r2SCAN meta-GGA predicts that F9K3Mg2Na [#164] has an E_form of -3.15 eV/atom.
r2SCAN meta-GGA predicts that FeK3O2 [#92] has an E_form of -1.24 eV/atom.
r2SCAN+rVV10 gives Cl2GeI2K2 [#139] an E_form of -1.41 eV/atom.
r2SCAN meta-GGA predicts that Al4CaHfNi2 [#38] has an E_form of -0.52 eV/atom.
r2SCAN meta-GGA gives Sr2Ag6GaAl [C2/m] an E_form of -0.18 eV/atom.
r2SCAN meta-GGA predicts that BiCu4P2Sr [#123] has an E_form of -0.34 eV/atom.
r2SCAN meta-GGA gives GeLiS7Y3 [#173] an E_form of -1.82 eV/atom.
r2SCAN meta-GGA predicts that Rh2ZnZr2 [#71] has an E_form of -0.72 eV/atom.
r2SCAN meta-GGA predicts that Sr2Pd4InSn3 [P-4m2] has an E_form of -0.74 eV/atom.
r2SCAN meta-GGA predicts that FePd2Pt8 [#12] has an E_form of -0.14 eV/atom.
r2SCAN meta-GGA gives Mo4O21Rb6U2 [#2] an E_form of -2.53 eV/atom.
r2SCAN meta-GGA predicts that Eu2Zn(BO3)2 [C2/m] has an E_form of -2.72 eV/atom.